Simulation summary

RbAu$_3$S$_2$ (C2/m, #12); PBE+D3(BJ) (remark: doubtful: it includes the strain energy of another functional's geometry); E$_{form}$ -0.26 eV/atom